pseudomorphic Al0.5Ga0.5N on GaN(0001), N atom (bonded to 4 Ga at 1.94 to 1.95 Å; 1.0 Å into the GaN from the interface at the N face (000-1) of GaN) in a stack by HSE06 (remark: one small model of the interface; the alloy is an ordered stand-in) => net charge on N from ground-state IAO population analysis -0.86 e
(001)Si/Si3N4 structure, N atom (bonded to 1 H at 1.02 Å and 3 Si at 1.79 to 1.88 Å; bonded to the added H; 2.0 Å into the amorphous Si3N4 from the interface) at interstitial H (charge +1; 1.5 Å into the amorphous Si3N4 from the interface) in a stack by HSE06 (remark: one small model of the interface) => net charge on N from ground-state IAO population analysis -0.95 e